First-principles data

Calculations on Au on the Ga site (AuGa) in gallium nitride (charge +1, spin 3/2, about C3v symmetry, nucleus: Ga with 4 N at 1.93 to 1.95 Å, 3.24 Å from the atom with the most spin, mean of 6 alike) with HSE (remark: the isotropic part lacks core polarization) yield a smallest-magnitude principal value of the ⁶⁹Ga hyperfine tensor of -17.6 MHz, a ⁶⁹Ga principal hyperfine coupling constant (second largest in magnitude) of -18.9 MHz and a gallium-69 hyperfine parameter along the principal axis of strongest coupling of -20.2 MHz.